Simulation summary

r²SCAN gives Sc2Co3Si5 (C2/c) a density of 4.99 g/cm³, an energy above competing phases of -3 meV/atom, a cohesive energy of 5.24 eV/atom and a states at Fermi level of 0.28 per eV per atom.
r2SCAN+U gives CrCuO6Sb (P42nm, #102) a largest atomic moment of 1.69 μB, a magnetisation of 0.00 T and a lead of parallel spins over the best other order of -92 meV per magnetic atom.